## ligand-exchange reaction (cod)PtH(CH₃) + SiH₄ → (cod)PtH₂ + SiH₃CH₃ in the gas phase, cod: 1,5-cyclooctadiene
PW6B95-D3(BJ)//ωB97X-D3(BJ) results
remark: not checked against measurements
relative enthalpy ΔH of the singlet TS in step 1 of 2 at 298 K (separated reactants as zero): 45.3 kJ/mol

## the gas-phase protolysis Pt(CH3)3Cp + HBr → Pt(CH3)2CpBr + CH4
PW6B95-D3(BJ)//ωB97X-D3(BJ) results
remark: the same calculation in ωB97M-V missed its lab check on activation energies
relative enthalpy ΔH of the singlet TS in step 2 of 2 at 298 K (separated reactants as zero): 90.2 kJ/mol

## vapor-phase conversion of MoOF₄ and TiCl₄ into MoOClF₃ and TiCl₃F by exchange of ligands
PW6B95-D3(BJ)//ωB97X-D3(BJ) results
remark: not checked against measurements; part of the path wasn't followed, so the barrier may be higher
Δ‡H at 298 K referenced to the separated reactants (singlet reaction path): 17.0 kJ/mol

## gas-phase oxygen transfer Cu(hfac) + N2O → CuO(hfac) + N2, hfac: hexafluoroacetylacetonate
PW6B95-D3(BJ)//ωB97X-D3(BJ) results
remark: the same calculation in ωB97M-V missed its lab check on activation energies; DFT didn't confirm the whole path; a far lower saddle may exist
enthalpy change from the isolated reactants to the transition state of step 2 of 2 on the S = 1 surface at 298 K: 112.1 kJ/mol

## gas-phase ligand exchange Ti(N(CH3)2)3Cp + Zn(C2H5)2 → Ti(N(CH3)2)2(C2H5)Cp + Zn(N(CH3)2)(C2H5)
PBE0-D3(BJ)//ωB97X-D3(BJ) results
remark: not checked against measurements; part of the path wasn't followed, so the barrier may be higher
Δ‡H at 298 K referenced to the separated reactants (singlet reaction path): 74.1 kJ/mol

## gas-phase ligand exchange Ru(acac)2(CO)2 + BH3 → RuH(acac)(CO)2 + BH2OC(CH3)(CHC(CH3)(O)), acac: acetylacetonate
r2SCAN-D4//ωB97X-D3(BJ) (ωB97X-V for some structures) results
remark: not checked against measurements
relative enthalpy ΔH of the singlet TS in step 1 of 2 at 298 K (separated reactants as zero): -21.9 kJ/mol

## gas-phase ligand exchange Cu(hfac)(vtms) + BH3 → CuH(vtms) + BH2OC(CF3)(CHC(CF3)(O)), hfac: hexafluoroacetylacetonate, vtms: vinyltrimethylsilane, SiC5H12
r2SCAN-D4//ωB97X-D3(BJ) results
remark: not checked against measurements
relative enthalpy ΔH of the singlet TS in step 2 of 2 at 298 K (separated reactants as zero): -48.3 kJ/mol

## gas-phase reaction between NiCl₂ and SiHCl yielding the insertion product Ni(SiHCl₂)Cl
r2SCAN-D4//ωB97X-D3(BJ) results
remark: the same calculation in ωB97M-V missed its lab check on activation energies; spin-contaminated; part of the path wasn't followed, so the barrier may be higher
Δ‡H at 298 K referenced to the separated reactants (singlet reaction path): -118.1 kJ/mol

## gas-phase ligand exchange Mo(CH2CHCH2)Cp(CO)2 + BCl₃ → MoCpCl(CO)2 + BCl₂CH₂CHCH₂
ωB97M-V//ωB97X-D3(BJ) results
remark: not checked against measurements
relative enthalpy ΔH of the singlet TS in step 2 of 2 at 298 K (separated reactants as zero): 26.7 kJ/mol

## vapor-phase conversion of Pt(CH₂CHCH₂)₂ and GeH₄ into PtH(CH₂CHCH₂) and GeH₃CH₂CHCH₂ by exchange of ligands
r2SCAN-D4//ωB97X-D3(BJ) results
remark: not checked against measurements
relative enthalpy ΔH of the singlet TS in step 1 of 2 at 298 K (separated reactants as zero): 29.2 kJ/mol

## the gas-phase ligand exchange NbCp(CO)4 + AlH3 → NbH(CO)4 + AlH2Cp
r2SCAN-D4//ωB97X-D3(BJ) results
remark: not checked against measurements
relative enthalpy ΔH of the singlet TS in step 1 of 2 at 298 K (separated reactants as zero): 50.9 kJ/mol